Within r2SCAN+rVV10, a gain peak (mostly the bend of NH bonded to two Si; the lower in wavenumber of 2 such) in the infrared difference spectrum (after less before, reacting groups only, field normal to the surface, 20 cm-1 line width) of the step N-H* + Si(nPr)Cl3 → N-Si(nPr)Cl2* + HCl on β-Si$_3$N$_4$(0001) functionalized with NH$_2$ at 6.0/nm² and NH at 6.0/nm² (1.5 nm² cell) (remark: not checked against measurements; the product may have lower forms) is found to have an infrared intensity gained (per cell, as that of one line of the same height) of 8.9 km/mol.